DFT results

orthorhombic PdNiVTi5 (space group Pmm2) ((100) plane strained biaxially by +4.5%) was studied in HSE, where its volume equals 15.6 Å³ per atom.
orthorhombic K2Rb2SeS (space group Pmn21) was studied in GGA-PBEsol, where its volume equals 33.3 Å³ per atom.
Within TM, BaPtZn2 (space group R-3m) is found to have a volume of 23.2 Å³ per atom.
rhombohedral LiScSSe (space group R3m) was studied in optB88-vdW, where its volume equals 21.2 Å³ per atom.
Pt7Sn (space group Fm-3m) was studied in GGA-PBEsol, where its volume equals 15.5 Å³ per atom.
tetragonal Ru2Zr2Ca (space group I4/mmm) was studied in HISS, where its volume equals 21.9 Å³ per atom.
Within SevenNet-l3i5 (machine-learned potential), tetragonal AgBa2AsO6 (space group I4/m) (remark: doubtful: it relaxed to a cell whose proportions differ from the given one's by over 8%) is found to have a volume of 14.0 Å³ per atom.
rhombohedral HgMgO2 (space group R-3m) (+2.4% uniaxial strain parallel to [0001]) was studied in GGA-PBEsol, where its volume equals 13.5 Å³ per atom.